PBE+D3(BJ) run on GePtS2Se2 [P3m1, trigonal], (0001)-plane biaxial strain: +3%, cell clamped out of plane (remark: doubtful: the average over energy may be far from the value at the Fermi level itself, and can even change the other way) finished: DOS near E_F (about ±0.4 eV) = 0.195 states/eV per atom